Computed values

Calculations on a substitutional Be impurity at the Si site adjacent to the H interstitial (Be_Si–H_i) in 4H-SiC (4H polytype, charge -1, nearly C3v symmetry) with r²SCAN yield a d(H–C) at the defect of 1.075 Å, a d(Be–H) at the defect of 1.566 Å and a net spin magnetic moment of 0 μB.